{"compound": "α-In2Se3-type Ga2Se3 monolayer", "system": "at -2% biaxial strain, uniform polarization reversal at fixed lattice, starting with the fourfold metal below and sixfold above, s is the path length over all atoms", "method": "r2SCAN+rVV10", "remark": "not checked against measurements", "electrostatic potential step at s = 0.32 Å (vacuum above minus below) [V]": -1.30, "electrostatic potential step at s = 0.63 Å (vacuum above minus below) [V]": -1.18, "electrostatic potential step at s = 0.95 Å (vacuum above minus below) [V]": -1.00, "electrostatic potential step at s = 1.23 Å (vacuum above minus below) [V]": -0.78, "electrostatic potential step at s = 1.51 Å (vacuum above minus below) [V]": -0.53, "electrostatic potential step at s = 1.9 Å (vacuum above minus below) [V]": -0.22}